Calculated properties

HSE06 run on Hf₃N [No. 167], (101̄0) surface plane, t_film = 8.0 Å (remark: doubtful: it includes the strain energy of another functional's geometry) finished: specific surface energy = 2.32 J m-2
HSE06 run on Cs₂BeO₂ [No. 12] finished: formation energy per atom = -1.83 eV per atom
r²SCAN run on TaMo₆ [No. 166] finished: average volume per atom = 16.0 Å³ per atom
TM run on Zr3GeO8 [Fmm2], Br substituting for O (4-fold site), 1 in 16 finished: net spin magnetization integrated over the cell = 1 μ_B, highest spin moment of any atom = 0.292 μ_B
LDA run on Bi3SbO7 [P-1], Cd substituting for Bi (6-fold site), 1 in 12 finished: net spin magnetization integrated over the cell = 1 μ_B, highest spin moment of any atom = 0.163 μ_B
PBEsol run on BaAu₂SiSe₄ [No. 23] finished: mh* (harmonic average over directions) = 0.321 mₑ, Voigt–Reuss–Hill shear modulus = 9.65 GPa, E_VRH = 26.39 GPa, Poisson's ratio (Voigt–Reuss–Hill average) = 0.368, longitudinal wave velocity of the polycrystalline aggregate = 2.587 km/s
r²SCAN run on LuAlC [No. 11] finished: a = 3.334 angstrom, unit-cell parameter b = 4.887 angstrom, cell length c = 5.887 angstrom, crystal density = 7.725 g/cc, mean NN distance = 2.157 angstrom, average distance between Al and its 2 nearest neighbours = 2.050 angstrom
LDA run on Zr₃Ta₂AlC₂ [No. 156], (112̄0) surface plane, t_film = 7.9 Å finished: work function Φ = 3.09 eV